Q: What does GGA-PBEsol give for francium lithium chloride (Fr2Li3Cl5) (space group C2/m)?
A: The lowest zone-center optical phonon frequency (negative if imaginary) is 31.99 cm⁻¹, the average ε∞ is 2.816 and the long-wavelength refractive index n∞ averaged over polarisation directions is 1.678.

Task: estimate the GGA-PBEsol result for the W-Ni compound WNi4 (space group I4/mmm) (on the lattice of WRh4).
Answer: lowest zone-center optical phonon frequency (negative if imaginary) 61.51 cm⁻¹

Q: What does MACE-MPA-0 (machine-learned potential) give for SrGeP (space group P4/nmm)?
A: The lowest zone-center optical phonon frequency (negative if imaginary) is 18.77 cm⁻¹.

Q: What does HSE give for silver silicide (AgSi) (space group Immm)?
A: The lowest zone-center optical phonon frequency (negative if imaginary) is 28.65 cm⁻¹.

Task: estimate the rev-vdW-DF2 result for SrCaI4 (space group P2/m) (-1% biaxial strain in the (100) plane).
Answer: lowest zone-center optical phonon frequency (negative if imaginary) 36.29 cm⁻¹

Q: What does r²SCAN give for the Ni-Ga-Al compound Ni2Ga2Al (space group P-3m1)?
A: The lowest zone-center optical phonon frequency (negative if imaginary) is 150.8 cm⁻¹.

Q: What does GGA-PBEsol give for zinc aluminum tin nitride (ZnAl2SnN4) (space group I-42m)?
A: The lowest zone-center optical phonon frequency (negative if imaginary) is 166.7 cm⁻¹, the average ε∞ is 5.906, the long-wavelength refractive index n∞ averaged over polarisation directions is 2.430 and the birefringence (ne − no) is -0.004.

Q: What does r²SCAN give for rubidium cadmium phosphide (RbCdP) (space group P4/nmm)?
A: The lowest zone-center optical phonon frequency (negative if imaginary) is 71.22 cm⁻¹, the orientation-averaged phonon thermal conductivity at 300 K is 2.639 W/m·K, the lattice thermal conductivity perpendicular to the c axis at 300 K is 3.235 W/m·K, the lattice thermal conductivity in the c direction at 300 K is 1.445 W/m·K and the direction-averaged lattice contribution to the thermal conductivity at 300 K with every element isotopically pure is 2.679 W/m·K.

Task: estimate the r²SCAN result for SnSr2O2SeS (space group Cm) (-1% biaxial strain in the (100) plane).
Answer: lowest zone-center optical phonon frequency (negative if imaginary) 86.88 cm⁻¹, average ε∞ 4.965 and long-wavelength refractive index n∞ averaged over polarisation directions 2.228

Q: What does r²SCAN give for SrClBr (space group R-3m) (on the lattice of BaClBr)?
A: The lowest zone-center optical phonon frequency (negative if imaginary) is 47.51 cm⁻¹.

Q: What does r²SCAN give for YBi3O4Se2 (space group Amm2) (+1% biaxial strain in the (001) plane)?
A: The lowest zone-center optical phonon frequency (negative if imaginary) is 33.10 cm⁻¹, the average ε∞ is 9.126 and the long-wavelength refractive index n∞ averaged over polarisation directions is 3.021.

Task: estimate the GGA-PBEsol result for the Y-Cu-Al compound Y2CuAl (space group P4/mmm).
Answer: lowest zone-center optical phonon frequency (negative if imaginary) 105.7 cm⁻¹

Task: estimate the PET-MAD-S 1.6 (machine-learned potential) result for ordered Hg0.375Zn0.625S0.625Se0.375 (space group P3m1).
Answer: lowest zone-center optical phonon frequency (negative if imaginary) 12.36 cm⁻¹

Task: estimate the MACE-MPA-0 (machine-learned potential) result for Na3Ag3Sb2 (space group R-3m) (+2% uniaxial strain along [0001], other dimensions held).
Answer: lowest zone-center optical phonon frequency (negative if imaginary) 44.16 cm⁻¹

Q: What does GGA-PBEsol give for ordered TaSi1.5Ge0.5C2 (space group I-4m2)?
A: The lowest zone-center optical phonon frequency (negative if imaginary) is 51.90 cm⁻¹.

Task: estimate the rigid-ion Morse (force field) result for ordered Sr0.5Ca0.5Al2O4 (space group F-43m).
Answer: lowest zone-center optical phonon frequency (negative if imaginary) -125.2 cm⁻¹

Task: estimate the MACE-MPA-0+D3(BJ) (machine-learned potential) result for BSb (space group P42/mnm).
Answer: lowest zone-center optical phonon frequency (negative if imaginary) 29.88 cm⁻¹

Task: estimate the r²SCAN result for ordered NbVGe0.5Si0.5 (space group P4mm).
Answer: lowest zone-center optical phonon frequency (negative if imaginary) 124.8 cm⁻¹

Task: estimate the r²SCAN result for ordered Cd0.4Zn0.6S0.8Se0.2 (space group Imm2).
Answer: lowest zone-center optical phonon frequency (negative if imaginary) 42.04 cm⁻¹, orientation-averaged phonon thermal conductivity at 300 K 8.271 W/m·K and direction-averaged lattice contribution to the thermal conductivity at 300 K with every element isotopically pure 8.584 W/m·K

Task: estimate the MACE-MPA-0 (machine-learned potential) result for hafnium tantalum nitride (Hf3TaN) (space group Pm-3m).
Answer: lowest zone-center optical phonon frequency (negative if imaginary) 70.70 cm⁻¹

Task: estimate the MACE-MPA-0 (machine-learned potential) result for Ru2YAsSi (space group I4mm).
Answer: lowest zone-center optical phonon frequency (negative if imaginary) 102.8 cm⁻¹

Q: What does PET-OMat-S (machine-learned potential) give for ordered In0.5Ga0.25Al0.25Sb (space group Pm)?
A: The lowest zone-center optical phonon frequency (negative if imaginary) is 27.78 cm⁻¹.

Task: estimate the r²SCAN result for ordered BaTe0.75Se0.25 (space group Pm-3m) (on the lattice of Ba4PoTe3).
Answer: lowest zone-center optical phonon frequency (negative if imaginary) 39.44 cm⁻¹, average ε∞ 5.031, long-wavelength refractive index n∞ averaged over polarisation directions 2.243 and birefringence (ne − no) 0.000

Q: What does HSE give for rubidium sodium indium bromide (Rb2NaInBr4) (space group P2/m)?
A: The lowest zone-center optical phonon frequency (negative if imaginary) is 28.76 cm⁻¹.

Q: What does GGA-PBEsol give for the Zr-Co-Cu-Zn compound ZrCoCuZn (space group F-43m)?
A: The lowest zone-center optical phonon frequency (negative if imaginary) is 127.9 cm⁻¹.

Task: estimate the GGA-PBEsol result for RuMn (space group R-3m) (remark: not the ground state; doubtful).
Answer: lowest zone-center optical phonon frequency (negative if imaginary) -59.42 cm⁻¹

Q: What does HSE give for L21 SnCo2Mn (-1.5% uniaxial strain along [110]) (remark: doubtful)?
A: The lowest zone-center optical phonon frequency (negative if imaginary) is 150.7 cm⁻¹.

Q: What does GGA-PBEsol give for Cd2Ge2BiAs3 (space group C2)?
A: The lowest zone-center optical phonon frequency (negative if imaginary) is 30.40 cm⁻¹.

Q: What does HSE06+D3(BJ) give for niobium cadmium bromide (NbCdBr4) (space group C2/m)?
A: The lowest zone-center optical phonon frequency (negative if imaginary) is 50.58 cm⁻¹.

Q: What does MACE-MPA-0 (machine-learned potential) give for lanthanum niobium selenide (LaNbSe4) (space group C2/c)?
A: The lowest zone-center optical phonon frequency (negative if imaginary) is 16.16 cm⁻¹.

Q: What does r²SCAN give for ordered In0.5Al0.5P0.5Sb0.5 (space group Pmm2)?
A: The lowest zone-center optical phonon frequency (negative if imaginary) is 35.93 cm⁻¹.

Task: estimate the GGA-PBEsol result for titanium orthosilicate (TiSiO4) (space group Cmmm).
Answer: lowest zone-center optical phonon frequency (negative if imaginary) 80.93 cm⁻¹